* W self-diffusion along the Σ13 (510)[001] symmetric tilt grain boundary in bcc W: GGA-PBEsol (remark: the same calculation in r2SCAN missed its lab check; a lower path may exist) Em of the W vacancy along [001] 1.22 eV, Em of the W vacancy along [1-50] 3.19 eV, tungsten self-interstitial migration barrier, [001] direction 0.91 eV
* amorphous HfO2 film surface with an areal OH density of 6.7/nm², reaction [C4H11O3P]* + Ru(tmm)(CO)3 → [C4H11O3P]Ru(tmm)(CO)2* + CO (Ru(tmm)(CO)3 = tricarbonyl(trimethylenemethane)ruthenium) at a full inhibitor layer of butylphosphonic acid (bound by BuPO3H2 + OH* → PC4H10O3* + H2O; 3.3 per nm²), 1.19 nm² slab cell, gas phase at 10 Pa: transition-state theory on HSE06-D3(BJ)//r2SCAN+rVV10 (remark: not checked against measurements; one patch of a glass that a learned potential made; with estimated vibrations) Arrhenius activation energy Ea with the adsorbed state as initial state, T = 250 °C 2.34 eV, log10 of the rate constant from the adsorbed state in s⁻¹ at 250 °C -9.4, base-10 logarithm of the reverse rate coefficient in s⁻¹ at 250 °C 8.4, activation energy from the local Arrhenius slope for gaseous product desorption at 250 °C 0.10 eV, decadic logarithm of the rate constant for release of the gaseous product from the surface in s⁻¹ at 250 °C 12.9, log10 of the reaction probability per surface collision at 250 °C -22.1
* amorphous In-Ga-Zn-O (In:Ga:Zn = 2:2:1), O atom (bonded to 2 In and 1 Ga; 2.71 Å from the defect) at interstitial H (charge -1; as H on metal; nearest metals In at 1.8 Å, In at 2.0 Å, Ga at 2.8 Å, In at 3.1 Å and Zn at 3.2 Å): r²SCAN (remark: not checked against measurements; a learned potential made the glass; usually not the lowest form at this charge; without the cell's charged background, about 0.2 eV higher per unit of positive charge; with the core hole its sign may differ) initial-state O 1s core-level binding energy shift relative to the O average in the defect-free film 0.48 eV, O 1s BE shift (initial state only, same atom, defective minus pristine) -0.04 eV
* Si(001)-(2×1), bare except at the reaction site, reaction SiHCl2* → SiCl2* + H* (decomposition of an adsorbed fragment; the group's H moves to a surface Si atom that is three or more bonds from its site, and its Si atom bonds to a surface Si atom that is two bonds from its site) at the two atoms of one dimer (Si-SiHCl2 and Si-H), 2.36 nm² surface cell: transition-state theory on rev-vdW-DF2//r2SCAN+rVV10 (remark: r2SCAN+rVV10 missed its lab check on barriers; a lower path may exist) log10 of the rate constant in s⁻¹ from the start of the path at 400 °C 1.6, log10 of the rate constant in s⁻¹ from the start of the path at 600 °C 4.0, log10 of the rate constant in s⁻¹ from the start of the path at 800 °C 5.6, log10 of the rate constant in s⁻¹ from the start of the path at 1000 °C 6.6
* wurtzite gallium(III) nitride (P6_3mc), Sc–vacancy defect pair (ScGa–VN), total spin moment of 0 μB in the +3 charge state and 1 μB in the +2 charge state, with a metastable structure in the +2 charge state: HSE06 + one-dimensional multiphonon theory (remark: the pair isn't bound at some charges; one vibration describes it poorly; other routes probably dominate; the repulsion is overstated; such values missed their lab check badly, and real capture can be far faster) direct NMP hole capture cross section, 300 K, charge state +2 1.2e-23 cm², direct NMP hole capture cross section, 450 K, charge state +2 2.2e-22 cm², Cp (300 K, direct multiphonon capture, defect charge q = +2 before capture) 1.2e-16 cm³/s, Ea of the hole-capture cross-section σp(T) around 300 K (initial charge state q = +2) 0.21 eV
* ordered Hf0.5Zr0.5O2 (P2_1), Ta atom occupying a Hf lattice site (TaHf), ordered alloy: G₀W₀@r2SCAN + r2SCAN relaxation energies (remark: spin-orbit coupling matters here, and is left out; less sure for a partly filled d or f shell; a charge may not be stable; the host's gap may be too narrow; not converged with the cell's size; not checked against measurements) triple acceptor level (−3/−2) above Ev 5.13 eV
* gas-phase protolysis Ni(tmeda)Cl2 + N2H4 → Ni(NH2NH)(tmeda)Cl + HCl, tmeda: tetramethylethylenediamine: ωB97X-D3(BJ) (remark: a ground state's spin is unsure) ΔrS(298 K, 1 bar) -20.3 J/(mol K), ΣZPE(products) − ΣZPE(reactants) -15.7 kJ/mol
* gaseous SnCl2I, name: dichloroiodotin: ωB97M-V//ωB97X-D3(BJ) ΔE_relax (cation, neutral geometry → cation geometry) -0.87 eV, anion relaxation energy (E_relaxed − E_neutral geometry) -0.75 eV
* aqueous [Bi(C2O4)(H2O)6]⁺, square antiprismatic, singlet, ligand bound by 2 carboxyl O; ligand, in any protonation state: oxalate: B3LYP-D4/C-PCM with no outer waters distance from the most positive H to its bonded O atom 0.972 angstrom, zero-point energy 442.3 kJ/mol, Bi coordination number 8
* Ge(111) surface covered with adsorbed hydrogen, reaction SiHCl3(g) + H* → SiHCl2* + HCl(g) (exchange with a surface group; the two bonds swap partners) at a surface Ge atom, 1.25 nm² surface cell: ωB97M-V//r2SCAN+rVV10 (remark: not checked against measurements) activation barrier from the adsorbed state 2.27 eV, ΔE‡ measured from the infinitely separated reactants 1.96 eV, Ea,rev (from adsorbed products) 1.75 eV, overall energy barrier including desorption (largest rise from any state to a later one) 2.27 eV
* isolated Ag adatom on graphene: GGA-PBEsol (remark: the same calculation in r2SCAN+rVV10 missed its lab check on barriers) minimum activation energy for surface diffusion by hopping 0.002 eV
* clean (110) surface of NiAl, surface Al atom (bonded to 6 Ni and 4 Al, and to Br of the adsorbate; 0.1 Å above the adsorbate-free surface's top heavy atom; one of 2 alike) beside reacted SiBr4 (split into Br3Si (on Al and Ni) and Br (on Al and Ni)), 1.08 nm⁻² coverage: r2SCAN ΔSCF on r2SCAN+rVV10 geometries (remark: its lab check passed, but had no case like this; other products may be lower) Al 2p3/2 binding energy shift relative to the substrate peak 0.33 eV, Al 2p3/2 initial-state shift vs. the substrate line 0.56 eV, Al 2p3/2 final-state shift vs. the substrate line -0.23 eV
* the gas-phase dissociation Pt(PF3)2⁻ → Pt(PF3) + PF3⁻: ωB97M-V//ωB97X-D3(BJ) (remark: not checked against measurements) reaction energy for dissociation at 0 K 3.22 eV
* reaction Sc(MeCp)3(g) + 3 [Al(CH3)2Cl]2(g) → Al3Sc(s) + 3 Al(CH3)Cl2(g) + 9/2 cyclo[C(CH2)CHCHCHCH](g) + 21/2 H2(g): optB88-vdW//rev-vdW-DF2 (remark: this method missed its lab check, putting depositions too far uphill) ZPE-uncorrected reaction energy (electronic energies only) 16.10 eV, reaction free energy at 200 °C with each gas at 1 bar 5.78 eV, reaction free energy at 300 °C with each gas at 1 bar 4.07 eV, reaction free energy at 400 °C with each gas at 1 bar 2.36 eV
* Zr (P63/mmc), interstitial H, another low site, H next to 6 Zr, 2.27 Å from the nearest ideal Zr site: r2SCAN+rVV10 on rescaled r2SCAN geometries (remark: not checked against measurements) energy relative to the most stable r2SCAN site (H with 4 Zr neighbors) excluding zero-point energy 0.05 eV
* MgO (magnesia) (Fm-3m), H atom occupying an O lattice site (HO), 1×10²⁰ cm⁻³ of defects in the +1 charge state, neglecting phonon-carrier scattering: HSE06 (partly with r2SCAN force constants) + T-matrix and Boltzmann transport (remark: the same calculation in r2SCAN missed its lab check on dopants that give free carriers; the defect's scattering is probably a little low) κph at T = 200 K 77.9 W/(m·K), κph at T = 400 K 36.4 W/(m·K), κph at T = 600 K 23.1 W/(m·K)
* tetragonal (P4mm) PbTiO3(001) sandwiched between RuO2-terminated SrRuO3(001) electrodes under short-circuit conditions, 17 cation planes thick, ending in PbO, cubic perovskite SrRuO3 strained to fit the film, abrupt single-domain model, with Ba in place of all the outermost cations at its top interface, polarized away from the top interface: r2SCAN+rVV10 (remark: not checked against measurements; sensitive to spin; a band edge is near the Fermi level in r2SCAN+rVV10, so carriers may spill into the film; a band edge is near the Fermi level in r2SCAN+rVV10, so carriers may spill into the film in the reference capacitor) shift in the top-electrode electron injection barrier, referenced to the stoichiometric interface 0.26 eV
* In-Ga-O in the amorphous phase (In:Ga at. ratio 1:2), O atom (bonded to 2 In and 1 Ga at 1.91 to 2.23 Å), quenched, defect-free, sample ID 1: r2SCAN with semicore states (remark: such values missed their lab check; a learned potential made the glass) ¹⁷O quadrupolar coupling constant C_Q 4.94 MHz
* amorphous InGaZnO4 with an O vacancy, quenched at a rate of 3 K/ps, sample #1, 168 atoms: HSE06 (remark: a learned potential made the glass; not checked against measurements; the RPA puts such levels lower in energy; corrected for the glass's own relaxation) EC − ε(+2/0) with each charge state at its lowest-energy site -0.24 eV
* MeNH2 adsorbed on Ru(0001), with a quarter layer of O in hcp hollows (2×2), undissociated, 0.99 molecules/nm²: rev-vdW-DF2 shortest bond from adsorbate N to surface Ru 2.21 angstrom
* β-ZrF4 (100) surface, ligand transfer F* + BCl3 → Cl* + BFCl2, which hands Cl to a top Zr atom (originally bonded to 6 F; already with 2 Cl in place of as many F), 1.54 nm² surface cell: r2SCAN+rVV10 (remark: not checked against measurements) adsorption energy before reaction (negative if bound) -0.53 eV, reaction energy before product desorption, relative to the separated reactants 0.27 eV
* amorphous In-Ga-Zn-O (In:Ga:Zn = 5:1:6), Zn atom (bonded to 5 O; 3.03 Å from the defect) at an O vacancy holding one H (charge -1; as H on metal; the missing O was bonded to 2 In and 2 Zn; nearest metals Zn at 1.8 Å, In at 2.0 Å, Zn at 2.3 Å, In at 2.7 Å and In at 3.7 Å): r²SCAN (remark: not checked against measurements; a learned potential made the glass; it may ionize in a larger cell; metals trap two of the electrons, and in HSE06 such forms are almost never as stable as charge +1; without the cell's charged background, about 0.2 eV higher per unit of positive charge; with the core hole its sign may differ) initial-state Zn 1s core-level binding energy shift relative to the Zn average in the defect-free film -0.31 eV, Zn 1s BE shift (initial state only, same atom, defective minus pristine) -0.41 eV
* quartz (silicon dioxide) (P3_221), H atom occupying an O lattice site (HO): r²SCAN Q_Bader(H), q = +1 -0.75 e, Q_Bader(H), q = 0 -0.67 e, Q_Bader(H), q = -1 -0.72 e
* Li2CdPb (F-43m), r2SCAN structure: r2SCAN + spin-orbit coupling + Boltzmann transport with a constant mean free path (remark: not checked against measurements; the lattice has imaginary phonons at 295 K in one or more functionals) transverse ordinary magnetoresistance Δρ/ρ0 (three-axis mean, B × mean free path = 100 T·nm) 3.3 %, transverse ordinary magnetoresistance Δρ/ρ0 (three-axis mean, B × mean free path = 1000 T·nm) 120 %, longitudinal orbital MR ratio [ρ(B) − ρ(0)]/ρ(0) at Bℓ = 100 T nm, three-axis mean 2.3 %, longitudinal orbital MR ratio [ρ(B) − ρ(0)]/ρ(0) at Bℓ = 1000 T nm, three-axis mean 44 %